Simulation summary

formula & system & theory & remark & ΔE_mix vs. isostructural 2D HfSn3S8 and 2D HfSn3Te8 [meV atom⁻¹] \\
\hline
Sn3HfTe4S4 & two-dimensional (2D) nanosheet & r2SCAN meta-GGA & doubtful & 10.77 \\
Sn3HfTe2S6 & two-dimensional (2D) nanosheet & DFT-LDA & doubtful: it includes the strain energy of another functional's geometry & 9.278 \\